Within GGA-PBEsol, Ti₃Pd₃Ge₂Si in P6̄2m, #189 (remark: without LO-TO splitting) is found to have a top optical phonon of 378 cm-1.